Calculations on interstitial H (charge 0; as H on metal; nearest metals In at 1.8 Å, Ga at 3.0 Å, Ga at 3.6 Å, Zn at 3.6 Å and Zn at 4.3 Å) in InGaZnO$_{4}$ (amorphous, low density, 4.75 g/cm³) with HSE06 on r²SCAN geometries (remark: not checked against measurements; a learned potential made the glass; the structure isn't a minimum in HSE06; this form is never the stable one in HSE06) yield a standard deviation of the whole ESR pattern from In, Ga and H hyperfine splittings of 99.3 mT, a standard deviation of the whole ESR pattern from In, Ga and H hyperfine splittings (without the nucleus that adds most) of 19.0 mT and a participation ratio of the spin (as a share of a cell of about 170 atoms) of 0.023.